Calculated properties

With RPBE//rev-vdW-DF2, we obtain for O adatom on Ir(111) precovered with 5.0 O atoms per nm² (in-plane cell area 1.61 nm²) (remark: the same calculation in rev-vdW-DF2 missed its lab check on clean surfaces; the clean surface's cell may differ in width) a ΔΔE_ads vs. clean surface (positive = weaker binding) of 0.38 eV.
With rev-vdW-DF2, we obtain for H2(ads) on Cl-precovered Rh(111) with an Cl areal density of 7.0 × 10^14 cm⁻² (in-plane cell area 1.01 nm²) (remark: this method missed its lab check on clean surfaces; it may split as it lands; it binds differently on the clean surface) a ΔΔE_ads vs. clean surface (positive = weaker binding) of 0.45 eV.
With optB88-vdW//rev-vdW-DF2, we obtain for NH3 adsorbed on the Mo(110) surface precovered with 1.1 × 10^14 C6H6/cm² (in-plane cell area 1.75 nm²) (remark: the same calculation in rev-vdW-DF2 missed its lab check on clean surfaces; the clean surface's cell may differ in width) a ΔΔE_ads vs. clean surface (positive = weaker binding) of 0.09 eV.
With r2SCAN+rVV10//rev-vdW-DF2, we obtain for HCO coadsorbed with EtCp on Ru(0001) (EtCp preadsorbed at 1.9 nm⁻²) (in-plane cell area 1.59 nm²) (remark: the same calculation in rev-vdW-DF2 missed its lab check on clean surfaces; an adsorbed state may be short-lived; the clean surface's cell may differ in width) a ΔΔE_ads vs. clean surface (positive = weaker binding) of 0.13 eV.
Calculations on Ti(cyclo[CCHCHCHCH]) adsorbed on Si-terminated C54-TiSi2(111) precovered with 2.2 Ti(Cp) per nm² (1.82 nm² cell) with RPBE//rev-vdW-DF2 (remark: the same calculation in rev-vdW-DF2 missed its lab check on clean surfaces; the clean surface's cell may differ in width) yield a ΔΔE_ads vs. clean surface (positive = weaker binding) of 1.42 eV.
Calculations on Ni(cyclo[CCHCHCHCH]) adsorbed on Al/Ni-terminated NiAl(110) precovered with 1.8 Ni(Cp) per nm² (1.64 nm² cell) with optB88-vdW//rev-vdW-DF2 (remark: the same calculation in rev-vdW-DF2 missed its lab check on clean surfaces; the clean surface's cell may differ in width) yield a ΔΔE_ads vs. clean surface (positive = weaker binding) of -0.02 eV.